Within PBE, 2H-silicon carbide (wurtzite starting geometry) (remark: doubtful: it includes the strain energy of another functional's geometry) is found to have a relative total energy (P3m1 phase taken as zero) of 3.89 meV atom⁻¹.